Simulation summary

hydroxylated α-Al₂O₃(0001) surface with 15.3 bridging OH groups per nm², band of the O-H stretch of OH bonded to two Al (the higher in wavenumber of 2 such; 3 modes per cell) at the reacting site before the step O-H* + MoCl5 → O-MoCl4* + HCl, lateral cell size 1.4 nm² by r²SCAN+rVV10 → mean length of the stretching bonds 0.957 Å, Cartesian force constant between the bond's two atoms (along the bond) 51.0 eV/Å²
NiAl (Pm3̄m), zirconium atom occupying an aluminum lattice site by PBEsol + defect scattering theory (remark: not checked against measurements) → residual resistivity in the dilute limit 8.12 μΩ cm per at.%
amorphous phase of In-Ga-Zn-O with 4:1:1 cation stoichiometry, O atom (bonded to 3 In; 3.16 Å from the defect) at an O vacancy (charge +2; the missing O was bonded to 1 In, 1 Ga and 2 Zn; nearest metals In at 2.3 Å, Zn at 2.4 Å, Zn at 2.5 Å, Ga at 3.1 Å and Zn at 3.2 Å) by LAK on r²SCAN geometries (remark: such values missed their lab check; a learned potential made the glass; includes a lasting rearrangement of the glass) → quadrupole coupling C_Q of ¹⁷O 5.33 MHz
SiC (P6₃mc), Si knock-on, one simulation of a 51.4 eV primary knock-on atom with 4 bonds to C on one of the crystallographically distinct 4H sites, supercell of 192 atoms at 0 K, launched in the [0.83 -1 0.17 -0.06] direction, 51° from head-on to a bonded atom, along a line missing the carbon atom 3.6 Å ahead by 0.6 Å by HSE06 on r²SCAN geometries (remark: not checked against measurements) → potential energy over the perfect crystal's (at the trajectory's highest frame) 41.15 eV
α-cristobalite SiO₂(101) with 4.9 Q³ silanols/nm², F atom (bonded to Nb; accepting an H bond from O; one of 4 alike) of intact adsorbed NbF5, at a coverage of 0.61/nm² by r²SCAN ΔSCF on r²SCAN+rVV10 geometries (remark: not checked against measurements) → core-level F 1s binding-energy shift (relative to F bonded to Nb in gaseous NbF5, 1.87 Å from its heavy neighbour) -0.96 eV, initial-state part of the F 1s shift (relative to F bonded to Nb in gaseous NbF5, 1.87 Å from its heavy neighbour) -0.15 eV, final-state (screening) part of the F 1s shift (relative to F bonded to Nb in gaseous NbF5, 1.87 Å from its heavy neighbour) -0.81 eV
glassy InGaZnO₄, O atom (neighbours Zn at 1.96 Å (which has 4 O), Zn at 2.03 Å (4 O), In at 2.19 Å (6 O), In at 2.23 Å (6 O); 2.58 Å from the defect) at an O vacancy (charge +2; the missing O was bonded to 1 Ga and 2 Zn; nearest metals Zn at 2.2 Å, Ga at 2.5 Å, Zn at 2.8 Å, Ga at 3.1 Å and Ga at 3.5 Å), 1 eV broadening, energies calibrated against the measured ZnO peak by r²SCAN with half a core hole (remark: not checked against measurements; a learned potential made the glass) → peak cross-section of the O K-edge absorption (1st of 3 peaks) 1.40 Mb, peak cross-section of the O K-edge absorption (2nd of 3 peaks) 0.77 Mb, peak cross-section of the O K-edge absorption (3rd of 3 peaks) 0.72 Mb
zinc-blende GaAs (F-43m), Pt on Ga's site, net spin 2 μB at charge +1 and 3 μB at charge 0 by DD-r²SCAN (remark: the spin is unsure; such values missed their lab check) → relaxation energy (charge +1, from the geometry of charge 0) 0.08 eV, Huang Rhys factor (charge +1, from the geometry of charge 0) 5.2, effective phonon energy (charge +1, along the +1/0 configuration coordinate) 13 meV, relaxation energy (charge 0, from the geometry of charge +1) 0.09 eV, Huang Rhys factor (charge 0, from the geometry of charge +1) 5.7, effective phonon energy (charge 0, along the +1/0 configuration coordinate) 14 meV
pristine rhodium (111) substrate, N atom (in H3NSi3; bonded to 3 Si, and to Rh of the surface) of reacted trisilylamine (split into H3NSi3 (on Rh) and 6 × H (on Rh)), at a coverage of 1.01/nm² by r²SCAN+rVV10 (remark: other products may be lower) → bond length N-Si 1.81 Å, bond length N-Rh (to the surface) 2.20 Å, height above the adsorbate-free surface's top heavy atom 2.2 Å